DFT results

a-SiO₂ with 4.1 OH/nm², reaction O-H* + O-Co(iPr-amd)* → (O)2Co* + HiPr-amd (later ligand exchange; following O-H* + Co(iPr-amd)2 → O-Co(iPr-amd)* + HiPr-amd; the grafted Co is bonded to one O of the surface; iPr-amd = N,N'-diisopropylacetamidinato), cell cross-section 1.45 nm² parallel to the surface; ωB97M-V//r²SCAN+rVV10 (remark: r2SCAN+rVV10 missed its lab check on barriers; a spin crossing wasn't calculated; may be largely strain; one patch of a glass that a learned potential made; the reference surface isn't in its lowest form); activation barrier (from the start of the path) 0.10 eV; reverse barrier (from the adsorbed products) 0.90 eV; overall barrier (largest rise from any state to a later one, desorption included) 2.36 eV